RbTlHfSe3 (P21/m) by r2SCAN+rVV10 → theoretical electronic band gap 1.26 eV
chalcopyrite cadmium silicon arsenide (I-42d) by r2SCAN+rVV10 → theoretical electronic band gap 1.13 eV; vs expt.: band gap = 1.52 eV (chalcopyrite, 300 K, direct, undoped)
Ag2CdSiTe3S (Cm) by HSE → theoretical electronic band gap 1.13 eV
Sr4GaSn3 (Pmm2) by r²SCAN → theoretical electronic band gap 0.00 eV
Li3AlMo2O6(AsO4)2 (P-1) by HSE → theoretical electronic band gap 4.49 eV
PbCd2O4 (Imma) by HSE → theoretical electronic band gap 1.20 eV; vs expt.: PbCd2O4 (amorphous): optical gap = 1.8 eV
Cs3PdF5 (P4/mbm) by HSE → theoretical electronic band gap 4.72 eV
NaLi2AsO4 (Pmn2_1) by HSE → theoretical electronic band gap 6.17 eV
ordered ZnTe0.5S0.5 (Cm) by HSE → theoretical electronic band gap 2.10 eV; vs expt.: ZnTe0.5S0.5 (alloy): band gap = 2.36 eV
LiNbO2 (P63/mmc) by HSE → theoretical electronic band gap 2.41 eV
Ga2GeSe (I-42d) by G0W0 with spin-orbit coupling → theoretical electronic band gap 1.24 eV
CdInPSe (Pmn2_1) by r2SCAN+rVV10 → theoretical electronic band gap 0.98 eV
Hf2CuGe2 (C2/m) by r²SCAN → theoretical electronic band gap 0.00 eV
Pb7SnTe8 (Fm-3m) by HSE (remark: without spin-orbit coupling) → theoretical electronic band gap 0.73 eV
Ga4TiO8 (C2/m) by r2SCANh → theoretical electronic band gap 3.97 eV
Sc3Ga5O12 (Ia-3d), start: HSE06 by G0W0 from HSE06 with spin-orbit coupling → theoretical electronic band gap 6.54 eV
Rb2PtAs2 (Cmcm) by HSE → theoretical electronic band gap 1.18 eV
WTe3O12 (R-3) by HSE → theoretical electronic band gap 3.47 eV
SrBi2Se4 (R-3m) by HSE → theoretical electronic band gap 1.10 eV
CaGaGe (P3m1) by rev-vdW-DF2 → theoretical electronic band gap 0.00 eV
B2 YAu by r2SCAN+rVV10 → theoretical electronic band gap 0.00 eV
Ba3TaNb4O15 (P4/mbm) by r²SCAN → theoretical electronic band gap 0.00 eV
AgHg2GaSe4 (Cm) by HSE → theoretical electronic band gap 0.43 eV
Gd2ZrO5 (P2_1/c) by HSE → theoretical electronic band gap 5.48 eV